{"compound": "ZnMg3S2O2", "space_group": "Cmmm", "method": "BLYP+D3", "remark": "doubtful: the cell and its end members may not have kept one structure", "formation energy referenced to the Cmmm phases of Mg3ZnO4 and Mg3ZnS4 [meV per atom]": 329.0}